A substitutional Se impurity at the Br site (SeBr) in tetragonal TiTlCs2Br6 (space group #139) (1 in 18) was studied in r2SCAN, where its M_tot per cell equals 2 Bohr magnetons and its maximum site-projected spin moment equals 0.881 Bohr magnetons.
Within HISS, a substitutional Pb impurity at the Ga site (PbGa) (site 1 of 2) in monoclinic ordered In0.75Ga0.25As (space group #8) (1 in 6) (remark: doubtful) is found to have a M_tot per cell of 0.500 Bohr magnetons and a maximum site-projected spin moment of 0.067 Bohr magnetons.
A substitutional Bi impurity at the Se site (BiSe) in rhombohedral ordered MgSe0.25Te0.75 (space group #160) (1 in 4) was studied in AM05, where its M_tot per cell equals 1 Bohr magnetons and its maximum site-projected spin moment equals 0.530 Bohr magnetons.
A substitutional Ti impurity at the Sc site (TiSc) in rhombohedral ScNa2KBr6 (space group #146) (1 in 4) was studied in r2SCAN+D3(BJ)-ATM, where its M_tot per cell equals 1 Bohr magnetons and its maximum site-projected spin moment equals 0.928 Bohr magnetons.
A neutral Ca vacancy in CaIn2O4 (space group Cmcm) (28-atom cell) was studied in PBEsol, where its M_tot per cell equals 2 Bohr magnetons and its maximum site-projected spin moment equals 0.521 Bohr magnetons.
Within SOGGA, a substitutional Ge impurity at the Ni site (GeNi) (next to 4 Mn, 4 Ni and 4 Pt) in tetragonal Ni6Pt3FeMn2 (space group #123) (1 in 24) (remark: doubtful) is found to have a M_tot per cell of 56.24 Bohr magnetons.
A substitutional Sb impurity at the B site (SbB) in tetragonal Mg3BN3 (space group #123) (1 in 8) was studied in r2SCAN (remark: doubtful), where its M_tot per cell equals 0.000 Bohr magnetons.
Within PBEsol, a neutral missing Rb atom (VRb) (site 2 of 3) in rhombohedral BiRb3F6 (space group #146) (30-atom cell) is found to have a M_tot per cell of 1 Bohr magnetons and a maximum site-projected spin moment of 0.162 Bohr magnetons.